Calculated properties

compound  symmetry  case  functional  result
cubic TmCd3  Pm-3m, #221  -  WC  net moment 0.31 μB per atom
hexagonal SrLiP  P-6m2, #187  -  WC  calculated band gap 0.76 eV
monoclinic Pt2Cu3Au3  P2/m, #10  (1,1) superlattice  AM05  density of states within about 0.4 eV of the Fermi level 0.377 states/eV per atom
monoclinic Zr2MoWSe8  Pm, #6  (1,1) superlattice  r²SCAN+D3(BJ)  mean distance from Mo to its 6 nearest neighbours 2.563 Å; mean distance from W to its 6 nearest neighbours 2.563 Å